Calculated properties

K3Ta2AsSe11 in Cc
functional: B3LYP
remark: it relaxed far from the starting structure
lattice constant a: 15.553 Å
length of lattice vector b: 13.841 Å
unit-cell parameter c: 10.370 Å
β: 99.27 °

cubic ruthenium diselenide
functional: HSE06
calculated bandgap energy: 1.46 eV
expt.: band gap = 0.9 eV